Calculated properties

Task: estimate the rigid-ion Morse (force field) result for MgZnO$_{2}$ (Cm, #8) (Cm ordering, 50% unlike pairs).
Answer: energy per atom referenced to the Cm-ordered phase with 56% unlike pairs 0.302 meV atom⁻¹

Q: What does PBE give for GaAlSb$_{2}$ (Cm, #8)?
A: The energy per atom referenced to the Cm-ordered phase with 56% unlike pairs is -0.421 meV atom⁻¹.